Computed values

Calculations on PdAgF4 [P21/c] with SevenNet-l3i5 (machine-learned potential) yield a heat of formation of -1.3 eV per atom.

With DFT (r2SCAN), we obtain for a (11-20)-oriented HgMg2S4Zn surface [P3m1] (slab thickness = 6.0 Å) an E_vac − E_CBM of 3.6 eV.

With DFT (r2SCAN), we obtain for RuSeTe [P213] a unit-cell edge length a of 6.214 Å.

Calculations on BaCaZn [C2/m] with PET-MAD-S 1.6 (machine-learned potential) (remark: without LO-TO splitting) yield a highest phonon wavenumber at q = 0 (without LO–TO splitting) of 193 cm⁻¹.